Computed values

* non-crystalline Ge10Sb32Se58: r2SCAN with HSE06's shift (remark: a learned potential made the glass; this method failed a lab check: Tauc gap, between like materials) calculated Tauc-plot optical bandgap 1.33 eV
* non-crystalline As40Se60 (at.%): r2SCAN with HSE06's shift (remark: a learned potential made the glass; this method failed a lab check: Tauc gap, between like materials) calculated Tauc-plot optical bandgap 1.57 eV
* non-crystalline 82.4TiO2·17.6Al2O3: r2SCAN with HSE06's shift (remark: a learned potential made the glass) calculated Tauc-plot optical bandgap 4.09 eV, n (λ = 633 nm) 2.208
* non-crystalline 83.7HfO2·16.3Ta2O5: r2SCAN with HSE06's shift (remark: a learned potential made the glass) calculated Tauc-plot optical bandgap 5.00 eV, n (λ = 633 nm) 2.100
* amorphous Al55Ca26Si19 oxide: r2SCAN with HSE06's shift (remark: a learned potential made the glass) calculated Tauc-plot optical bandgap 5.80 eV, n (λ = 633 nm) 1.651
* non-crystalline Si0.66Al0.34O1.544N0.191: r2SCAN with HSE06's shift (remark: a learned potential made the glass) calculated Tauc-plot optical bandgap 5.92 eV, n (λ = 633 nm) 1.587
* non-crystalline Si0.54Mg0.27B0.1Ca0.09O1.098N0.328: r2SCAN with HSE06's shift (remark: a learned potential made the glass) calculated Tauc-plot optical bandgap 5.43 eV, n (λ = 633 nm) 1.681
* non-crystalline Y0.51Si0.49O1.449N0.198: r2SCAN with HSE06's shift (remark: a learned potential made the glass) calculated Tauc-plot optical bandgap 5.36 eV, n (λ = 633 nm) 1.832
* non-crystalline La0.55Si0.24Zr0.21O0.792N0.622: r2SCAN with HSE06's shift (remark: a learned potential made the glass) calculated Tauc-plot optical bandgap 3.36 eV, n (λ = 633 nm) 2.281
* non-crystalline Hf0.67Si0.23Al0.1O1.187N0.509: r2SCAN with HSE06's shift (remark: a learned potential made the glass) calculated Tauc-plot optical bandgap 4.05 eV, n (λ = 633 nm) 2.158
* non-crystalline Ge21Sb26Te53: r2SCAN with HSE06's shift (remark: a learned potential made the glass; this method failed a lab check: Tauc gap, between like materials) calculated Tauc-plot optical bandgap 0.511 eV
* non-crystalline 50SiO2·22B2O3·28ZrO2: r2SCAN with HSE06's shift (remark: a learned potential made the glass) calculated Tauc-plot optical bandgap 5.89 eV, n (λ = 633 nm) 1.637
* amorphous Si52Al28B20 oxide: r2SCAN with HSE06's shift (remark: a learned potential made the glass) calculated Tauc-plot optical bandgap 6.98 eV, n (λ = 633 nm) 1.522
* non-crystalline Zr0.4Y0.25Sr0.23Hf0.12O0.69N0.637: r2SCAN with HSE06's shift (remark: a learned potential made the glass) calculated Tauc-plot optical bandgap 3.07 eV, n (λ = 633 nm) 2.361
* non-crystalline Ge14Si49Te37: r2SCAN with HSE06's shift (remark: a learned potential made the glass; this method failed a lab check: Tauc gap, between like materials) calculated Tauc-plot optical bandgap 0.896 eV
* non-crystalline (Ta2O5)0.667(TiO2)0.217(SiO2)0.117: r2SCAN with HSE06's shift (remark: a learned potential made the glass) calculated Tauc-plot optical bandgap 4.55 eV, n (λ = 633 nm) 2.072
* non-crystalline 50.3SnO2·16.2In2O3·29.9GeO2·3.6Ga2O3: r2SCAN with HSE06's shift (remark: a learned potential made the glass) calculated Tauc-plot optical bandgap 2.52 eV, n (λ = 633 nm) 2.017
* non-crystalline 66.3SiO2·30.1MgO·3.6Al2O3: r2SCAN with HSE06's shift (remark: a learned potential made the glass) calculated Tauc-plot optical bandgap 6.19 eV, n (λ = 633 nm) 1.543
* amorphous Ge35Te65: r2SCAN with HSE06's shift (remark: a learned potential made the glass; this method failed a lab check: Tauc gap, between like materials) calculated Tauc-plot optical bandgap 0.382 eV
* amorphous Hf58La25Nb17 oxide: r2SCAN with HSE06's shift (remark: a learned potential made the glass) calculated Tauc-plot optical bandgap 4.55 eV, n (λ = 633 nm) 2.094
* non-crystalline In12As28Se60: r2SCAN with HSE06's shift (remark: a learned potential made the glass; this method failed a lab check: Tauc gap, between like materials) calculated Tauc-plot optical bandgap 1.39 eV
* non-crystalline 78.8HfO2·21.2Sc2O3: r2SCAN with HSE06's shift (remark: a learned potential made the glass) calculated Tauc-plot optical bandgap 5.50 eV, n (λ = 633 nm) 2.075
* non-crystalline As28Te65Se7: r2SCAN with HSE06's shift (remark: a learned potential made the glass; this method failed a lab check: Tauc gap, between like materials) calculated Tauc-plot optical bandgap 0.694 eV
* non-crystalline Si0.75Zr0.25O0.633N0.911: r2SCAN with HSE06's shift (remark: a learned potential made the glass) calculated Tauc-plot optical bandgap 3.62 eV, n (λ = 633 nm) 2.039
* non-crystalline 34.2Ta2O5·25.5HfO2·21.5SiO2·18.8SrO: r2SCAN with HSE06's shift (remark: a learned potential made the glass) calculated Tauc-plot optical bandgap 4.99 eV, n (λ = 633 nm) 1.925
* non-crystalline 65.9SiO2·22B2O3·12.2ZnO: r2SCAN with HSE06's shift (remark: a learned potential made the glass) calculated Tauc-plot optical bandgap 6.28 eV, n (λ = 633 nm) 1.506
* amorphous Ge10Te58Se22S10: r2SCAN with HSE06's shift (remark: a learned potential made the glass; this method failed a lab check: Tauc gap, between like materials) calculated Tauc-plot optical bandgap 0.779 eV
* amorphous Ge31S54Te15: r2SCAN with HSE06's shift (remark: a learned potential made the glass; this method failed a lab check: Tauc gap, between like materials) calculated Tauc-plot optical bandgap 1.58 eV
* non-crystalline 60La2O3·40Nb2O5: r2SCAN with HSE06's shift (remark: a learned potential made the glass) calculated Tauc-plot optical bandgap 4.71 eV, n (λ = 633 nm) 2.078
* non-crystalline Ge27As22Se51: r2SCAN with HSE06's shift (remark: a learned potential made the glass; this method failed a lab check: Tauc gap, between like materials) calculated Tauc-plot optical bandgap 1.25 eV
* amorphous Sn65W20Ga15 oxide: r2SCAN with HSE06's shift (remark: a learned potential made the glass) calculated Tauc-plot optical bandgap 3.31 eV, n (λ = 633 nm) 2.027
* non-crystalline 57SnO2·35ZnO·8WO3: r2SCAN with HSE06's shift (remark: a learned potential made the glass) calculated Tauc-plot optical bandgap 2.83 eV, n (λ = 633 nm) 2.064